First-principles data

| Formula | Case | Method | Remark | Result |
|---|---|---|---|---|
| bare β-Si3N4(0001) | reaction ZrCl4 → ZrCl3* + Cl* (dissociative adsorption), 1.50 nm² cell | transition-state theory on r2SCAN+rVV10 | this method missed its lab check on barriers; a higher saddle may lie on the way; other bonds change too | log_10 k(100 °C) for barrier crossing by the adsorbed reactant (k in s⁻¹) -16.0; log_10 k(200 °C) for barrier crossing by the adsorbed reactant (k in s⁻¹) -9.8; log_10 k(300 °C) for barrier crossing by the adsorbed reactant (k in s⁻¹) -5.7; log_10 k(400 °C) for barrier crossing by the adsorbed reactant (k in s⁻¹) -2.9 |
| reaction TiCpCl3* → Ti(cyclo[CCHCHCHCH])Cl3* + H* on Al-terminated γ-TiAl(110) precovered with 17.5 Al per nm² | simulation cell of 1.37 nm² in the surface plane | harmonic transition-state theory on r2SCAN+rVV10//rev-vdW-DF2 | the same calculation in rev-vdW-DF2 missed its lab check on clean surfaces' barriers; the barrier may be too low, as DFT didn't follow the whole path; the saddle is mainly another motion than the bond's breaking; the slab's lower magnetic state isn't used; may be too fast, as any rise to the separated fragments isn't counted | log10 of the reactive sticking coefficient at 300 °C -5.3 |